Crystal	Symmetry	Case	Theory	Remark	Result
amorphous In-Ga oxide (In:Ga = 3:1)	-	O atom (bonded to 3 In; 2.59 Å from the defect) at interstitial H (charge -1; as a hydroxyl; nearest metals In at 2.4 Å, In at 2.5 Å, In at 2.6 Å, Ga at 2.9 Å and In at 2.9 Å)	r2SCAN meta-GGA	not checked against measurements; a learned potential made the glass; it may ionize in a larger cell; metals trap two of the electrons, and in HSE06 such forms are almost never as stable as charge +1; without the cell's charged background, about 0.2 eV higher per unit of positive charge; with the core hole its sign may differ	initial-state O 1s binding-energy shift (relative to its element's mean in the defect-free film) -0.58 eV; initial-state O 1s binding-energy shift (relative to the same atom without the defect) -0.22 eV
substitutional silicon on the carbon site in the vicinity of the polar-face 4H-SiC/SiO2 interface	-	within the 4H-SiC layer, 6.4 Å from its Si-polar (0001) face adjoining SiO2 at interface 1, site bonded to 4 Si	HSE06 hybrid DFT	one site in one model	net spin moment (charge state 0) 0.00 μB; length of the Si atom's shortest bond, to Si (charge state 0) 2.151 Å; intrinsic atomic orbital (IAO) charge of the Si atom (charge state 0) -0.25 e
HfZrO4	Pc	vacancy of O next to a vacancy of O, an ordered alloy, in its lowest form at each charge	r2SCAN meta-GGA	not checked against measurements	relaxation volume (charge +1, Fermi level at the valence band top) -3.1 Å³; relaxation volume (charge +1, Fermi level at the conduction band bottom) -1.0 Å³
gas-phase dissociative ionization e⁻ + SiMeF2 → SiF2⁺ + CH3 + 2 e⁻	-	-	r²SCAN-D4//ωB97X-D3(BJ)	not checked against measurements	thermochemical threshold energy at 0 K 12.38 eV
additional N atom in a-WSi2	-	in equilibrium with ideal N2(g), most favorable site 50% filled, mean across cells	RPBE on rescaled r²SCAN geometries	not checked against measurements; a learned potential made the glass	log10 of the gas pressure in bar (25 °C) -1.2; log10 of the gas pressure in bar (100 °C) 0.9; log10 of the gas pressure in bar (400 °C) 4.6
amorphous Si3N4 surface with 4.3 NH2 nm⁻² and 4.3 NH nm⁻²	-	MoO2Cl2 adsorbed on a full inhibitor layer of 1,2-ethanedithiol (bound by ethanedithiol + NH2* → C2H5S2* + NH3; 3.4 per nm²), less one molecule per cell,, A = 1.16 nm² per cell	optB88-vdW//r²SCAN+rVV10	not checked against measurements; one patch of a glass that a learned potential made; the reference layer relaxed to a lower form; the slab has a lower form	molecular adsorption energy (negative if bound) -0.89 eV
gas-phase reaction CdF2 → CdF + F	-	-	ωB97M(2)//PBE0-D3(BJ)	-	bond dissociation enthalpy at 298 K 427.5 kJ/mol
low-density amorphous structure of InGaZnO4 at 5.24 grams per cubic centimetre	-	O atom (bonded to 2 In, 1 Ga and 1 Zn at 1.88 to 2.21 Å), defect-free, melt-quenched sample 3	r²SCAN with semicore states	such values missed their lab check; a learned potential made the glass	quadrupole coupling C_Q of ¹⁷O 2.88 MHz